Calculated properties

Formula, Space group, observed, Method, Result
BaSrNH, P3m1, -, r²SCAN+rVV10, mass per unit volume 4.76 g/cm^3; crystal binding energy relative to isolated atoms 3.57 eV atom⁻¹
Al₂ZnP₄, "Pna2₁, #33", -, r²SCAN, mass per unit volume 2.84 g/cm^3; crystal binding energy relative to isolated atoms 3.67 eV atom⁻¹
CsICl₂, "R-3m, #166", density 3.86 g/cm³, r²SCAN+rVV10, mass per unit volume 4.01 g/cm^3; E_compound − E_competing phases -52 meV/atom; crystal binding energy relative to isolated atoms 2.60 eV atom⁻¹
WInO₃, "Pm-3m, #221", -, GGA-PBEsol, mass per unit volume 9.26 g/cm^3; density of states at the Fermi level 0.22 per eV per atom
CeCl₂F₆, "P-1, #2", -, r²SCAN+rVV10, mass per unit volume 3.84 g/cm^3; E_compound − E_competing phases 113 meV/atom; crystal binding energy relative to isolated atoms 3.72 eV atom⁻¹
Th₅Si₄Te₃, "R3m, #160", -, r²SCAN, mass per unit volume 8.66 g/cm^3; crystal binding energy relative to isolated atoms 5.63 eV atom⁻¹; density of states at the Fermi level 0.41 per eV per atom
β-V₂O₅, -, "V2O5 (Pmmn): cohesive energy 5.56 eV per atom; V2O5 (orthorhombic, Pmmn): density 3.35 g/cm³", r²SCAN, mass per unit volume 3.71 g/cm^3; E_compound − E_competing phases 27 meV/atom; crystal binding energy relative to isolated atoms 5.81 eV atom⁻¹
CeP₂O₇, "Pca2₁, #29", -, r²SCAN, mass per unit volume 3.13 g/cm^3; E_compound − E_competing phases -9 meV/atom; crystal binding energy relative to isolated atoms 5.85 eV atom⁻¹
rhombohedral BiAlO3, R3c, "density 8.201 g/cm³ (perovskite, from unit-cell volume)", vdW-DF-cx, mass per unit volume 8.54 g/cm^3; E_compound − E_competing phases 1 meV/atom
LiAsTe2, P3m1, -, r²SCAN, mass per unit volume 4.96 g/cm^3; crystal binding energy relative to isolated atoms 2.61 eV atom⁻¹
Bi2Sb2SI2, C2/m, -, r²SCAN+D4, mass per unit volume 6.26 g/cm^3
D022 NbPd3, I4/mmm, -, r²SCAN, mass per unit volume 11.21 g/cm^3; E_compound − E_competing phases -41 meV/atom; crystal binding energy relative to isolated atoms 5.12 eV atom⁻¹; density of states at the Fermi level 0.46 per eV per atom
VTiGe, "P4/nmm, #129", -, r²SCAN, mass per unit volume 6.35 g/cm^3; E_compound − E_competing phases -48 meV/atom; crystal binding energy relative to isolated atoms 5.04 eV atom⁻¹; density of states at the Fermi level 0.56 per eV per atom
Al₂K₂As₂O₇, "P3, #143", -, r²SCAN+rVV10, mass per unit volume 3.16 g/cm^3; E_compound − E_competing phases 49 meV/atom; crystal binding energy relative to isolated atoms 5.03 eV atom⁻¹
Ta₄Sn₄SrO₁₅, "P-3m1, #164", -, r²SCAN, mass per unit volume 6.91 g/cm^3; E_compound − E_competing phases 99 meV/atom; crystal binding energy relative to isolated atoms 6.24 eV atom⁻¹
Pt₂Pd₃Ba, "P6/mmm, #191", -, GGA-PBEsol, mass per unit volume 12.40 g/cm^3; density of states at the Fermi level 0.86 per eV per atom
D022 Pt₃Ta, -, -, r²SCAN+rVV10, mass per unit volume 20.61 g/cm^3; E_compound − E_competing phases 11 meV/atom; crystal binding energy relative to isolated atoms 7.44 eV atom⁻¹; density of states at the Fermi level 0.35 per eV per atom
Rh₂RbP₂, "I4/mmm, #139", -, r²SCAN, mass per unit volume 5.57 g/cm^3; E_compound − E_competing phases -107 meV/atom; crystal binding energy relative to isolated atoms 4.53 eV atom⁻¹; density of states at the Fermi level 0.27 per eV per atom
Si₂PF₁₁, "Cm, #8", -, r²SCAN+rVV10, mass per unit volume 2.29 g/cm^3; E_compound − E_competing phases 13 meV/atom
PdTeO₃, "C2/m, #12", -, r²SCAN+rVV10, mass per unit volume 6.17 g/cm^3; E_compound − E_competing phases 98 meV/atom; crystal binding energy relative to isolated atoms 3.92 eV atom⁻¹
BiOAt, R-3m, -, r²SCAN+rVV10, mass per unit volume 9.12 g/cm^3; E_compound − E_competing phases 126 meV/atom
BaSr, P-6m2, -, GGA-PBEsol, mass per unit volume 3.40 g/cm^3; density of states at the Fermi level 1.41 per eV per atom
BiPbTlBa, "Pmmm, #47", -, r²SCAN+rVV10, mass per unit volume 9.54 g/cm^3; E_compound − E_competing phases 39 meV/atom; crystal binding energy relative to isolated atoms 3.09 eV atom⁻¹; density of states at the Fermi level 0.40 per eV per atom
BeRu₂Ti, "Fm-3m, #225", -, GGA-PBE, mass per unit volume 8.34 g/cm^3; E_compound − E_competing phases 113 meV/atom; crystal binding energy relative to isolated atoms 6.01 eV atom⁻¹; density of states at the Fermi level 1.22 per eV per atom